Computed values

[Meep, on r²SCAN+rVV10] Ta2W3GeSi9 in I4mm: wire-grid PER at 365 nm = 63.4 dB, transmittance of the wire-grid polariser at a wavelength of 365 nm = 58 %
[linear response in r²SCAN] Ca₆Mg₂O in Fm3̄m, No. 225: λ = 0.31
[r2SCAN] Mg₃ZnO₄ in Pm3̄m, No. 221: phonon thermal conductivity κ_ph in the direction where it is highest, from the Boltzmann equation with r2SCAN at 300 K = 23.15 W/mK
[G0W0 from r²SCAN, with spin-orbit coupling where it matters, at 300 K] Sr3PbO4 in I-43m, start: r²SCAN, carriers: holes: valence-band density of states mass from G₀W₀ = 0.27 m₀
[HSE06] AlSi₃C₃N in Pmm2, No. 25: calculated smallest direct gap = 2.32 eV, ρ = 3.24 g/cm^3, energy above the convex hull of competing phases = 79 meV per atom
[PBEsol] Hf4Be4AlGe3 in P-6m2, (11-20) surface: surface energy per unit area = 2.27 J/m^2
[HSE06+D3] RuCO₃ in R3̄c, No. 167: mean atomic volume = 9.2 Å3/atom
[r2SCAN] NiAl4 in Imma: mean atomic volume = 15.3 Å3/atom
[r2SCAN] GaSiSb in P4₁2₁2, No. 92, (001) surface: surface energy per unit area = 0.78 J/m^2
[r2SCAN] KLiLaTaO₅ in P4/nmm, No. 129: wavenumber of the strongest IR band = 348 cm⁻¹, band strength A of the most intense infrared absorption = 1855 km/mol per formula unit, volume-normalized sum of all IR mode intensities = 48.94 km/mol per Å³, fraction of the total IR intensity in the strongest line = 29 %, highest zone-centre vibrational wavenumber excluding the longitudinal-optical (LO) shift = 840 cm⁻¹
[r²SCAN+rVV10] Be3N2 in P213: net spin moment = 0.00 Bohr magnetons per atom
[r2SCAN] Zr₃Ti₂TaO in Fd3̄m, No. 227: shear modulus G = 51 GPa, Young's modulus E = 136 GPa